Calculated properties

At the r²SCAN on HSE06 geometries level, substitutional sulfur on the nitrogen site neighboring a missing gallium atom (S(N)–v(Ga)) in wurtzite gallium(III) nitride in P63mc (charge -1, spin 1/2, about C1 symmetry, nucleus: Ga with 4 N at 1.93 to 1.96 Å, 1.93 Å from the atom with the most spin) shows a nuclear quadrupole coupling constant (NQCC) of gallium-69 of 13.9 MHz and an integrated spin magnetization in the atom's Voronoi volume of -0.006 electrons.

At the DD-PBE0 on HSE06 geometries level, substitutional indium on the gallium site neighboring a missing oxygen atom (In(Ga)–v(O)) in β-gallia in C2/m (charge +1, spin 1/2, on the Ga site with 4 O at a mean 1.84 Å and the O site with 3 Ga at a mean 1.91 Å, about Cs symmetry, nucleus: Ga with 5 O at 1.90 to 2.03 Å, 3.31 Å from the atom with the most spin, mean of 2 alike) (remark: this charge is never the stable one) shows a nuclear quadrupole coupling constant (NQCC) of gallium-69 of 24.3 MHz and an integrated spin magnetization in the atom's Voronoi volume of 0.068 electrons.